{"compound": "tetragonal Al4AsSb3", "space_group": "No. 115", "system": "-2% uniaxial strain along [100]", "method": "r2SCAN", "lowest optical phonon frequency at Γ (imaginary shown as negative) [1/cm]": 62.33, "mean κ_lat (T = 300 K) [W/mK]": 40.02, "κ_L (⊥ c, 300 K) [W/mK]": 42.85, "c-axis phonon thermal conductivity κ_ph at T = 300 K [W/mK]": 34.37, "mean κ_lat of the monoisotopic crystal at T = 300 K [W/mK]": 41.18}
{"compound": "B4 MgSe", "method": "r2SCAN", "lowest optical phonon frequency at Γ (imaginary shown as negative) [1/cm]": 60.33, "average high-frequency dielectric constant": 4.235, "isotropically averaged refractive index n(λ → ∞)": 2.058, "birefringence (n_e − n_o)": 0.023, "measured": "MgSe (rock salt, Fm-3m): refractive index 2.44 (at 589 nm); MgSe (rock-salt, Fm-3m): electronic permittivity 5.95"}
{"compound": "monoclinic ZnMg3O4", "space_group": "No. 12", "method": "PBEsol", "lowest optical phonon frequency at Γ (imaginary shown as negative) [1/cm]": 150.5, "mean κ_lat (T = 300 K) [W/mK]": 13.04, "mean κ_lat of the monoisotopic crystal at T = 300 K [W/mK]": 13.52}
{"compound": "orthorhombic V5Sc", "space_group": "No. 65", "system": "on the lattice of ScMo5", "method": "PET-OMAD-S (machine-learned potential)", "lowest optical phonon frequency at Γ (imaginary shown as negative) [1/cm]": 79.21}